Calculations on an S atom (bonded to 2 H, and to Si of the surface) of intact adsorbed H2S on Si(100)-p(2×2) (clean, buckled dimers) (coverage 0.85 per nm²) with r2SCAN+rVV10 (remark: at best metastable, as a reacted form is lower) yield a shortest S–H bond length of 1.36 Å, a S-H bond length (max) of 1.37 Å, a d(S–Si_surf) of 2.37 Å and a vertical offset Δz from the highest non-H atom of the pre-adsorption surface of 1.6 Å.